Simulation summary

Q: What does PBE give for ZrSBr (Pmmn) (wavelength: 633, thickness: 10)?
A: The plasma energy (minimum over polarisation directions) is 0.09 eV, the optical transmission window width above the lowest-energy plasmon is 0.33 eV, the optical reflectivity at a wavelength of 633 nm is 34 %, the LSPR quality factor −ε′/ε″ (λ = 633 nm) is 0.00, the CIELAB L* is 53 and the red–green coordinate a* is 13.

Q: What does PBEsol give for stumpflite (PtSb) (wavelength: 1064, thickness: 10)?
A: The plasma energy (minimum over polarisation directions) is 6.36 eV, the ratio of the second-largest to the largest principal plasma energy is 1, the optical reflectivity at a wavelength of 1064 nm is 76 %, the LSPR quality factor −ε′/ε″ (λ = 1064 nm) is 0.59, the CIELAB L* is 86 and the red–green coordinate a* is -3.